{"compound": "tetragonal C₂₄H₂₀N₄", "space_group": "I4̄2m, tetragonal", "method": "r2SCAN+rVV10", "EFG tensor eigenvalue Vzz for N [×10²¹ V/m²]": -12.1, "EFG asymmetry parameter η at the N site": 0.03, "magnitude of CQ(N) [MHz]": 5.99, "highest-frequency N NQR line [MHz]": 4.53}
{"compound": "Mg5PdAg2", "space_group": "Pbam", "method": "r2SCAN", "EFG tensor eigenvalue Vzz for Pd [×10²¹ V/m²]": -0.86, "EFG asymmetry parameter η at the Pd site": 0.87, "magnitude of CQ(Pd) [MHz]": 13.7, "highest-frequency Pd NQR line [MHz]": 3.69, "EFG tensor eigenvalue Vzz for Ag [×10²¹ V/m²]": 2.55, "EFG asymmetry parameter η at the Ag site": 0.38}
{"compound": "trigonal LuCuSeS", "space_group": "P3m1, trigonal", "method": "r2SCAN", "EFG tensor eigenvalue Vzz for Lu [×10²¹ V/m²]": 5.86, "EFG asymmetry parameter η at the Lu site": 0.00, "magnitude of CQ(Lu) [MHz]": 495, "highest-frequency Lu NQR line [MHz]": 106, "EFG tensor eigenvalue Vzz for Cu [×10²¹ V/m²]": -1.85, "EFG asymmetry parameter η at the Cu site": 0.00}
{"compound": "orthorhombic TiIr₂Al₃", "space_group": "Pmc2₁, orthorhombic", "method": "r2SCAN", "EFG tensor eigenvalue Vzz for Ti [×10²¹ V/m²]": -2.87, "EFG asymmetry parameter η at the Ti site": 0.95, "magnitude of CQ(Ti) [MHz]": 17.1, "highest-frequency Ti NQR line [MHz]": 3.32}
{"compound": "C5H11N2O5P", "space_group": "P-1", "method": "r2SCAN+rVV10", "EFG tensor eigenvalue Vzz for P [×10²¹ V/m²]": -3.22, "EFG asymmetry parameter η at the P site": 0.48}
{"compound": "EuCrAmSnO6", "space_group": "F-43m", "method": "r2SCAN+U", "EFG tensor eigenvalue Vzz for Eu [×10²¹ V/m²]": 0.12, "EFG asymmetry parameter η at the Eu site": 0.00, "magnitude of CQ(Eu) [MHz]": 2.53, "highest-frequency Eu NQR line [MHz]": 0.760, "EFG tensor eigenvalue Vzz for Cr [×10²¹ V/m²]": -0.42, "EFG asymmetry parameter η at the Cr site": 0.00}
{"compound": "monoclinic TlPuGeS₃", "space_group": "P2₁/m, monoclinic", "method": "r2SCAN+rVV10", "EFG tensor eigenvalue Vzz for Tl [×10²¹ V/m²]": 12.9, "EFG asymmetry parameter η at the Tl site": 0.79, "EFG tensor eigenvalue Vzz for Ge [×10²¹ V/m²]": -7.08, "EFG asymmetry parameter η at the Ge site": 0.21, "magnitude of CQ(Ge) [MHz]": 33.6, "highest-frequency Ge NQR line [MHz]": 5.57}
{"compound": "tetragonal V₅B₂As", "space_group": "I4/mcm, tetragonal", "method": "r2SCAN", "EFG tensor eigenvalue Vzz for B [×10²¹ V/m²]": 0.46, "EFG asymmetry parameter η at the B site": 0.11, "magnitude of CQ(B) [MHz]": 0.449, "highest-frequency B NQR line [MHz]": 0.225, "EFG tensor eigenvalue Vzz for As [×10²¹ V/m²]": 5.62, "EFG asymmetry parameter η at the As site": 0.00}
{"compound": "orthorhombic KUO₃Br", "space_group": "Cmcm, orthorhombic", "method": "r2SCAN", "EFG tensor eigenvalue Vzz for Br [×10²¹ V/m²]": -11.4, "EFG asymmetry parameter η at the Br site": 0.06, "magnitude of CQ(Br) [MHz]": 85.0, "highest-frequency Br NQR line [MHz]": 42.5}
{"compound": "rhombohedral Li₃SrVN₃", "space_group": "R3̄, rhombohedral", "method": "r2SCAN", "EFG tensor eigenvalue Vzz for Li [×10²¹ V/m²]": -0.147, "EFG asymmetry parameter η at the Li site": 0.64, "magnitude of CQ(Li) [MHz]": 0.142, "highest-frequency Li NQR line [MHz]": 0.076, "EFG tensor eigenvalue Vzz for Sr [×10²¹ V/m²]": -5.38, "EFG asymmetry parameter η at the Sr site": 0.00}
{"compound": "orthorhombic NaSiON", "space_group": "Pca2₁, orthorhombic", "method": "r2SCAN", "EFG tensor eigenvalue Vzz for Na [×10²¹ V/m²]": -0.74, "EFG asymmetry parameter η at the Na site": 0.90, "magnitude of CQ(Na) [MHz]": 1.87, "highest-frequency Na NQR line [MHz]": 1.05, "EFG tensor eigenvalue Vzz for Si [×10²¹ V/m²]": -2.46, "EFG asymmetry parameter η at the Si site": 0.31}
{"compound": "La3MoO7", "space_group": "Cmcm", "method": "r2SCAN+U", "EFG tensor eigenvalue Vzz for Mo [×10²¹ V/m²]": -9.66, "EFG asymmetry parameter η at the Mo site": 0.31, "magnitude of CQ(Mo) [MHz]": 5.14, "highest-frequency Mo NQR line [MHz]": 1.51}